Eu2MgSi2O7 [P-421m], La substituting for Eu, 1 in 8 by r2SCAN -> electronic DOS in a window of about ±0.4 eV centered on the Fermi energy 0.258 states/eV per atom, spin polarisation in the vicinity of the Fermi level 22.70 %, total spin moment per cell 49.52 μ_B, max. atomic spin moment m_s 6.862 μ_B
Ag1 Al3 Cu1 [I4mm], neutral Cu on the Ag site, 45-atom cell, from the pure elements by MACE-MPA-0 (machine-learned potential) -> formation energy E_f -0.06 eV